| Compound | Symmetry | System | Theory | Remark | Result |
|---|---|---|---|---|---|
| SrGaB2O6 | R-3, no. 148 | (0001) biaxial strain, ε = +1% | PET-OMat-S (machine-learned potential) | - | lowest zone-center optical phonon frequency (negative if imaginary) 111.2 cm⁻¹ |
| wurtz-stannite Ag2CdSiS4 | - | (010) biaxial strain, ε = +0.8% | PET-OMAD-S+D3(BJ) (machine-learned potential) | - | strain-induced change in total energy 0.496 meV/atom; ⟨σ∥⟩ (tension positive) 0.510 GPa |
| Ca2LaNbO6 | R3, no. 146 | (0001) biaxial strain, ε = -2% | LDA | - | strain-induced change in total energy 9.266 meV/atom; ⟨σ∥⟩ (tension positive) -5.366 GPa |
| Sr2AuAl7 | P-4m2, no. 115 | - | PBEsol | - | bulk modulus K 63 GPa |
| Ta2W2Cu | I4/mmm, no. 139 | - | HISS | - | lowest zone-center optical phonon frequency (negative if imaginary) 102.4 cm⁻¹ |
| Hf2PtS5Se | P3m1, no. 156 | -1% [1-100] uniaxial strain | rVV10 | - | strain-induced change in total energy 0.921 meV/atom; uniaxial stress σ (positive in tension) -1.342 GPa |
| SbAlO2S | P4mm, no. 99 | - | BLYP | doubtful: the cell is unstable against strain in DFT | elastic constant C11 186.3 GPa; elastic constant C12 111.2 GPa; elastic constant C13 50.95 GPa; elastic constant C33 139.8 GPa; elastic constant C44 -580.6 GPa |
| Zr2Nb | I4/mmm, no. 139 | cell parameters taken from Ta2Nb | LAK | - | electronic DOS in a window of about ±0.2 eV centered on the Fermi energy 1.463 states/eV per atom; mean carrier speed at the Fermi energy 3.904 10⁵ m/s |